First-principles data

formula, symmetry, theory, remark, result, experimental value
trigonal CdYLiBr6, P-31c, r2SCAN+rVV10, -, calculated energy band gap 3.85 eV, -
WMoO6, P21/c, r²SCAN, -, energy offset between the first and second valence bands 0.00 eV, -
Sm2SCl4, C2/c, GW (G0W0@r2SCAN), 4f levels left out, calculated energy band gap 5.60 eV, -
rhombohedral dibismuth triselenide, R-3m, HSE06 with spin–orbit coupling, -, electron band mass 0.09 m_0, "electron mass 0.15 m_e (trigonal, density-of-states)"
rhombohedral CmBN2, R-3c, r²SCAN, -, volume per atom 11.9 Å³ per atom, -
hexagonal SnYbEu, P6_3/mmc, r²SCAN, -, n(Yb 4f) per atom summed over filled states 13.8; mean energy of the filled ytterbium 4f states measured from the Fermi level -0.28 eV; n(Sn 5s) per atom summed over filled states 1.2; mean energy of the filled tin 5s states measured from the Fermi level -7.14 eV; n(Sn 5p) per atom summed over filled states 3.0; mean energy of the filled tin 5p states measured from the Fermi level -1.75 eV, -
PaMoO5, C2/c, r²SCAN, -, n(Pa 6d) per atom summed over filled states 1.5; mean energy of the filled protactinium 6d states measured from the valence band edge -5.37 eV; n(Pa 5f) per atom summed over filled states 1.5; mean energy of the filled protactinium 5f states measured from the valence band edge -4.00 eV; n(Mo 4d) per atom summed over filled states 3.5; mean energy of the filled molybdenum 4d states measured from the valence band edge -5.38 eV, -
Sr2PtGe3, Fmmm, r²SCAN, -, d_NN(Pt–Ge) 2.44 Å; d_NN(Sr–Ge) 3.35 Å, -